| formula | case | theory | shortest bond length between an Hf atom of the adsorbate and an Cu atom of the surface [Å] |
|---|---|---|---|
| HfCl4 adsorbed on bare Cu(100) | coverage 0.99 per nm², intact | rev-vdW-DF2 | 2.46 |